First-principles data

Crystal  Space group  Functional  Remark  Result  measured
ZrVN  P4/nmm  DFT-PBE  -  bulk elastic modulus 218 GPa  -
hexagonal Li3Bi  No. 194  DFT-r2SCAN  -  E_form -0.63 eV atom⁻¹  Li3Bi (Fm-3m): formation enthalpy -232.3 kJ/mol
monoclinic Li3YBr6  No. 5  r²SCAN+rVV10  -  crystallographic density Dx 3.82 g/cm3; E_hull (compound itself excluded from the hull) 3 meV per atom; energy of cohesion 3.70 eV atom⁻¹  -
MgPt(CN)2  R-3m  DFT-r2SCAN  -  mean atomic volume 12.1 Å³ per atom  -
tetragonal NiCoAlO4  No. 91  r²SCAN+U  -  largest atom-resolved magnetic moment 1.69 μB; saturation magnetisation μ_0M_s 0.00 T; E(lowest non-FM order) − E(FM) -3 meV per magnetic atom  -
cubic TaVTc2  No. 225  DFT-r2SCAN  -  mean atomic volume 14.8 Å³ per atom  -
MgFeO(AsO4)  C2/c  PBE+U  -  E_form -1.97 eV atom⁻¹  -
tetragonal Li2AgAuO4  No. 136  DFT-r2SCAN  -  mean atomic volume 11.6 Å³ per atom  -
Cd2FeSbO6  R3  r²SCAN+U  -  E_form -1.60 eV atom⁻¹  -
BaTh2Se5  Pmc21  r²SCAN+rVV10  -  total magnetic moment per atom 0.00 Bohr magnetons per atom  -
tetragonal Na2MgGeS4  No. 82  DFT-r2SCAN  -  crystallographic density Dx 2.37 g/cm3; energy of cohesion 3.60 eV atom⁻¹  -
BaAgSn  P63/mmc  DFT-r2SCAN  -  bulk elastic modulus 38 GPa  -
tetragonal MoMnSn4  No. 97  DFT-r2SCAN  -  total magnetic moment per atom 0.58 Bohr magnetons per atom  -
TaCoP  Pnma  DFT-PBE  -  calculated band gap Eg 0.00 eV  -
tetragonal BaLu2PdO5  No. 127  DFT-r2SCAN  -  E_form -2.92 eV atom⁻¹  -
orthorhombic YbCrB4  No. 65  DFT-r2SCAN  the magnetic order is undecided  largest atom-resolved magnetic moment 1.67 μB; saturation magnetisation μ_0M_s 0.00 T; spin polarization ratio at the Fermi energy (absolute value) 0.0 %; E(lowest non-FM order) − E(FM) -78 meV per magnetic atom  -
Mg3Ti2B10  P6/mmm  DFT-PBE  -  bulk elastic modulus 177 GPa  -
tetragonal CoRuO4  No. 109  DFT-r2SCAN  -  mean atomic volume 9.5 Å³ per atom  -
cubic Li6PdI8  No. 225  DFT-r2SCAN  -  total magnetic moment per atom 0.00 Bohr magnetons per atom  -
tetragonal BaMn2As2O  No. 123  DFT-r2SCAN  -  mean atomic volume 19.0 Å³ per atom  -
triclinic PbC6ClF  No. 1  r²SCAN+rVV10  -  E_form -0.62 eV atom⁻¹  -
Mn4Ni4SnAs3  Pm  DFT-r2SCAN  -  largest atom-resolved magnetic moment 3.95 μB; saturation magnetisation μ_0M_s 1.02 T; spin polarization ratio at the Fermi energy (absolute value) 54 %; E(lowest non-FM order) − E(FM) 17 meV per magnetic atom  -
triclinic Li8Ni15Sn4O27  No. 1  r²SCAN+U  -  mean atomic volume 9.5 Å³ per atom  -
orthorhombic Na2ZnSe2  No. 72  r²SCAN+rVV10  -  crystallographic density Dx 3.87 g/cm3; E_hull (compound itself excluded from the hull) 8 meV per atom; energy of cohesion 2.97 eV atom⁻¹  -